Calculated properties

According to ωB97M-V//ωB97X-D3(BJ), the gas-phase ion-pair formation e⁻ + SiMe2(OiPr) → SiMe(OiPr)⁺ + CH3⁻ + e⁻ (remark: not checked against measurements) has a thermochemical threshold at 0 K of 9.77 eV.

At the rev-vdW-DF2 level, adsorbed C2H6 on Ru(10-15) shows a d_max(C-H) within the adsorbate of 1.13 Å and an intra-adsorbate C–C bond length of 1.52 Å.

At the DFT (r2SCAN) level, an H atom (of a hydroxyl; nearest O at 1.017 and 1.59 Å; its O has Zn at 1.91 Å (which has 4 O), Zn at 2.03 Å (4 O), In at 2.28 Å (6 O)) at interstitial H (charge -1; as a hydroxyl; nearest metals Zn at 2.4 Å, In at 2.5 Å, Zn at 2.7 Å, Zn at 2.7 Å and In at 2.9 Å) in amorphous multicomponent oxide with In, Ga and Zn cations in a mole ratio of 2:1:2 (remark: such values missed their lab check, which had only other elements; a learned potential made the glass; metals trap two of the electrons, and in HSE06 such forms are almost never as stable as charge +1; includes a lasting rearrangement of the glass) shows a ²H QCC (C_Q) of 0.160 MHz and a η (EFG) of 0.12.

According to harmonic transition-state theory on rev-vdW-DF2, the reaction Al(iPr-amd)I2* → Al(iPr-amd)I* + I* on Al/Co-terminated CoAl(110) (iPr-amd: N,N'-diisopropylacetamidinate) (remark: this method missed its lab check on barriers; a bond is so stretched that an adsorbate may be little more than its pieces; the program warned about an electronic state) has a 300 °C reverse rate constant per site at unit coverages, log10(k/s⁻¹) of 7.6.